{"formula": "MoCp2Cl adsorbed on Mo(110)", "xc": "optB88-vdW//rev-vdW-DF2", "remark": "the same calculation in rev-vdW-DF2 missed its lab check; some starts fell apart, so it may be short-lived", "energy of formation from Mo(s), CH₄(g), HCl(g) and H₂(g) [eV]": 6.59}
{"formula": "the bcc Mo(110) / 7 atomic planes of N-terminated rock-salt TiN(111) / fcc Cu(111) junction", "case": "listed from the bottom up, matched at 10:9:12 surface cells, strained by up to 1.9%, each crystal's close-packed rows turned from the last one's by 0° then 29°", "xc": "r2SCAN + Landauer transport", "remark": "this method missed its lab check on sharp joins of pure metals; an idealized interface", "ASR (area-specific resistance) [fΩ m²]": 5.38, "1 − T̄ for electrons incident from the lower Mo (T̄ = mean transmission probability) [%]": 86.4, "mean electron reflectance for downward incidence from the upper Cu [%]": 85.6, "Landauer conductance per unit cross-sectional area [×10¹⁵ S/m²]": 0.1598}
{"formula": "Al(C₂H₅)₂I* on Al-terminated Al₃Ti(110)", "xc": "detailed balance with unit sticking on rev-vdW-DF2", "remark": "this method missed its lab check on binding energies; some starts fell apart, so it may be short-lived", "log10 of the thermal desorption rate constant k_des in s⁻¹ at 200 °C": 3.9, "log10 of the thermal desorption rate constant k_des in s⁻¹ at 300 °C": 6.3, "log10 of the thermal desorption rate constant k_des in s⁻¹ at 400 °C": 8.0}
{"formula": "cristobalite-like GeSe₂", "sg": "I-42d", "case": "Sb_Se, chemical potentials referenced to the elemental phases", "xc": "HSE", "remark": "not checked against measurements", "defect formation energy E^f for a mid-gap Fermi level [eV]": 1.46, "favored charge state for the Fermi level at the gap center [e]": 0.00, "defect formation energy at the valence band maximum (q = +1) [eV]": 0.62, "defect formation energy at the valence band maximum (q = 0) [eV]": 1.46, "defect formation energy at the valence band maximum (q = -1) [eV]": 3.14}
{"formula": "hydroxylated monoclinic ZrO₂(-111) with 4.5 bridging OH nm⁻²", "case": "reaction BuPO3H2 → O2P(OH)Bu* + H* (by O-H scission; BuPO3H2 = butylphosphonic acid), slab cell with a surface area of 1.33 nm²", "xc": "ωB97M-V//r2SCAN+rVV10", "remark": "not checked against measurements; the product is barely a minimum", "E(adsorbed products) − E(separated reactants) [eV]": -2.46}
{"formula": "a-Ta₂O₅ (4.7 OH/nm²)", "case": "surface O atom (bonded to 2 Ta, and to Ti of the adsorbate; 1.7 Å below the adsorbate-free surface's top heavy atom) beside the adsorbed product of the step O-H* + Ti(NMe2)4 → O-Ti(NMe2)3* + HNMe2, surface concentration Γ = 0.79 nm⁻²", "xc": "HSE06 ΔSCF on r2SCAN+rVV10 geometries", "remark": "its lab check passed, but had no case like this; one small patch, and a learned potential made the glass; the surface is metastable, as it has a lower form; the product may have lower forms", "binding energy Eb of the oxygen 1s level with respect to the vacuum level of the surface without adsorbates (calibrated to one measured line) [eV]": 535.12, "O 1s relative binding energy (substrate line set to zero) [eV]": -0.20}
{"formula": "amorphous 4:1:1 indium-gallium-zinc oxide", "case": "Zn atom (bonded to 4 O; 3.07 Å from the defect) at an O vacancy holding one H (charge -1; as H on metal; the missing O was bonded to 3 In and 1 Zn; nearest metals Ga at 1.7 Å, In at 1.7 Å, In at 2.5 Å, In at 2.9 Å and Zn at 3.2 Å)", "xc": "HSE06 on r2SCAN geometries", "remark": "such values missed their lab check; a learned potential made the glass; metals trap two of the electrons, and in HSE06 such forms are almost never as stable as charge +1", "⁶⁷Zn quadrupole coupling constant (C_Q) [MHz]": -14.1}
{"formula": "gas-phase reaction Al(CH3)3 + SiH(NH2)3 → AlH(CH3)2 + Si(CH3)(NH2)3", "case": "second reactant: a molecular model of a hydride on nitride; surface modeled: silicon nitride", "xc": "transition-state theory with Eckart tunneling on ωB97M-V//ωB97X-D3(BJ)", "remark": "not checked against measurements; the pair has a much lower bound form, so the molecule may stay on the site instead; another of the model's groups binds in the highest saddle, which may lie too low", "log₁₀ reaction probability per collision (100 °C, high-pressure limit)": -12.8, "log₁₀ reaction probability per collision (200 °C, high-pressure limit)": -11.6, "log₁₀ reaction probability per collision (300 °C, high-pressure limit)": -10.7, "log₁₀ reaction probability per collision (400 °C, high-pressure limit)": -10.1}